## SrICl (Pnma, no. 62), gap: HSE06, wavelength: 589, thickness: 500
r²SCAN+rVV10 with independent particles and HSE06's gap, where absorption reaches 1 per μm results
photon energy at which absorption reaches 1 per μm: 5.58 eV

## monoclinic vanadium sesquioxide, gap: own, wavelength: 589, thickness: 500
r²SCAN+U with independent particles and r²SCAN+U's gap, where absorption reaches 1 per μm results
remark: by direct transitions alone, 0.10 eV above the indirect gap
photon energy at which absorption reaches 1 per μm: 0.87 eV